DFT results

- bare W(110) versus amorphous Si3N4 with 4.3 NH2 and 4.3 NH per nm², initial uptake of Mo(CO)6 after the inhibitor hexafluoroacetylacetone (enol) (100 Pa; a full layer wherever it stays), precursor at 10 Pa: transition-state theory on rev-vdW-DF2//r2SCAN+rVV10 (no better than guessing on published processes) (remark: this method missed its lab check on sticking probabilities; first steps on ideal surfaces, not a film's selectivity; one patch of a glass that a learned potential made; the slab has a lower form; this approach missed its lab check on selectivity; uptake on W(110) is rough) log10 of the uptake rate on W(110) over that on Si3N4 (150 °C) 9.8